First-principles data

At the DFT (PBEsol) level, ScGaSb2S6 [Pm] shows a formation enthalpy of -0.75 eV atom⁻¹.
According to DFT (PBEsol), CuRhMoW [Pmmm] has a Hill-averaged Poisson ratio of 0.338, a polycrystalline longitudinal sound velocity of 5.495 km/s, a polycrystalline transverse sound velocity of 2.717 km/s and a Debye temperature (elastic) of 377.4 K.
At the MS1 level, InPbCsCl6 [P312] shows a theoretical band gap of 3.89 eV.
At the DFT (PBEsol) level, Ir2HfSc2 [P-3m1] (+2.25% uniaxial strain along [11-20]) shows a density of states N(E) averaged over approximately EF ± 0.2 eV of 0.597 states/eV per atom, an energy difference ΔE with respect to the unstrained lattice of 4.341 meV/atom and an applied uniaxial stress (σ > 0 for tension) of 3.184 GPa.
According to PBEsol+DMFT, TiSi3C4 [Amm2] (+2% biaxial strain in the (001) plane) has a long-time d-shell moment in the paramagnet (maximum over sites) of 0.000 μ_B and a maximum equal-time d-shell moment of 1.433 μ_B.
At the PBEsol+D3(BJ) level, CsAuF6 (cesium hexafluoroaurate(V)) [R-3m] (+1% biaxial strain in the (0001) plane) shows a volume per atom of 18.1 Å³/atom.
According to DFT-LDA, L12 Au3Ni has a formation enthalpy of 0.08 eV atom⁻¹.
Measurements on Ni2Si (Pnma) find a band gap of 0 eV (metallic, no gap). According to HISS, Ni2Si (dinickel silicide) [Pmmn] has a theoretical band gap of 0.00 eV.
At the r2SCAN meta-GGA level, In3P2As [Imm2] (remark: without LO-TO splitting) shows an ω_max(Γ) of 326 1/cm.
At the DFT-LDA level, AlB2-type scandium diboride [P6/mmm] (+3% uniaxial strain along [0001], other dimensions held) shows a density of states N(E) averaged over approximately EF ± 0.2 eV of 0.330 states/eV per atom, a mean Fermi speed of 5.873 10⁵ m/s, an energy difference ΔE with respect to the unstrained lattice of 10.26 meV/atom and an applied uniaxial stress (σ > 0 for tension) of 11.13 GPa.
According to HSE06+D3(BJ), ordered Ga0.875Al0.125Te [P3m1] (on the lattice of Ga7AlSe8) has a theoretical minimum vertical band gap of 2.698 eV.
According to PBEsol0+SOC, CdBaO2 [P3_121] has a bulk modulus B0 of 83 GPa.